Computed values

[LDA on r²SCAN+rVV10 geometries] unsupported (-111) nanosheet comprising 6 cationic layers of m-Hf0.5Zr0.5O2 (P21/c), Hf and Zr in alternate planes, with 2 H2O taken up on each face, doped with 1 Sr for Hf and 1 O vacancy per 44 Å² cell, dopants in the outermost cation layer at the face with the higher vacuum level before doping (remark: not checked against measurements): solution energy relative to rock-salt SrO and monoclinic HfO2 = -0.578 eV per Sr
[one-shot HSE06 on r²SCAN+rVV10 orbitals and geometries] substrate-free ZrO2 film with a thickness of 6 cation layers, cut parallel to the (010) plane of the polar Pca21 crystal, polar axis along c, 2×1 supercell, clean surfaces, 1 Sr substituting for Zr in the second cation layer, 1 O vacancy, both per 54 Å² supercell (remark: not checked against measurements): solution energy relative to rock-salt SrO and monoclinic ZrO2 = -0.082 eV per Sr